Calculated properties

According to HISS, a Mg–vacancy defect pair (Mg_{Si}–V_{Si}) in 4H-SiC (on the quasi-cubic site of Si and the quasi-cubic site of Si, net spin 0 μB at charge 0 and 1 μB at charge -1, in a metastable form at charge 0) (remark: the same atoms are lower as another defect; may be a broken-symmetry spin state; such values missed their lab check) has a full width at half maximum of the emission band at 0 K for electron capture at charge 0 of 0.45 eV.
According to HSE06 hybrid DFT, Ru at an interstitial site (Ru_{i}) in ZB GaAs (net spin 1 μB at charge +1 and 2 μB at charge 0) (remark: such values missed their lab check) has a full width at half maximum of the emission band at 0 K for electron capture at charge +1 of 0.11 eV and an emission FWHM at 0 K for hole capture in charge state 0 of 0.12 eV.
At the r2SCAN meta-GGA level, a C–H defect pair (C_{O}–H_{i}) in alpha-Al2O3 (net spin 1 μB at charge 0 and 0 μB at charge -1) (remark: such values missed their lab check) shows a full width at half maximum of the emission band at 0 K for electron capture at charge 0 of 0.79 eV and an emission FWHM at 0 K for hole capture in charge state -1 of 0.70 eV.
At the HSE06 hybrid DFT level, Ta replacing Hf (Ta_{Hf}) in HfZrO4 in Pc (net spin 1 μB at charge 0 and 2 μB at charge -1) (remark: the host also self-traps holes; such values missed their lab check) shows an emission FWHM at 0 K for hole capture in charge state -1 of 0.53 eV.
According to HISS, a N–vacancy defect pair (N_{O}–V_{O}) in monoclinic HfO2 (on the O site with 3 Hf neighbours at a mean 2.08 Å and the O site with 3 Hf neighbours at a mean 2.08 Å, net spin 0 μB at charge +3 and 1 μB at charge +2, in a metastable form at charge +2) (remark: one charge is never the lowest (negative U); such values missed their lab check) has a full width at half maximum of the emission band at 0 K for electron capture at charge +3 of 0.51 eV.
According to DD-r2SCAN, a S–H defect pair (S_{O}–H_{i}) in β-Ga2O3 in C2/m (on the O site with 3 Ga neighbours at a mean 1.91 Å, net spin 1 μB at charge +2 and 0 μB at charge +1) (remark: one charge is never the lowest (negative U); the pair isn't bound at some charges; such values missed their lab check) has a full width at half maximum of the emission band at 0 K for electron capture at charge +2 of 0.51 eV.
According to r2SCAN meta-GGA, an O vacancy (V_{O}) in α-BeO (net spin 1 μB at charge -1 and 0 μB at charge -2) (remark: one charge is never the lowest (negative U); such values missed their lab check) has an emission FWHM at 0 K for hole capture in charge state -2 of 0.72 eV.
According to HISS, substitutional Se (Se_{C}) in C in Fd-3m (net spin 1 μB at charge +1 and 0 μB at charge 0) (remark: such values missed their lab check) has a full width at half maximum of the emission band at 0 K for electron capture at charge +1 of 0.34 eV and an emission FWHM at 0 K for hole capture in charge state 0 of 0.36 eV.